DFT results

Task: estimate the an optimally tuned hybrid with spin-orbit coupling result for Cu₂WSe₄ [I4̄2m].
Answer: computed bandgap energy 2.12 eV